{"compound": "ZnY2GeN4", "space_group": "No. 121", "method": "PBEsol", "remark": "without LO-TO splitting", "top zone-centre optical mode [cm-1]": 669}
{"compound": "TiIr2Ni", "space_group": "No. 119", "method": "SevenNet-0 (machine-learned potential)", "remark": "without LO-TO splitting", "top zone-centre optical mode [cm-1]": 209}